{"compound": "Mg2Zn4Se5Te", "space_group": "Cm", "method": "r2SCAN meta-GGA", "hole mass (harmonic mean over directions) [m_e]": 0.384}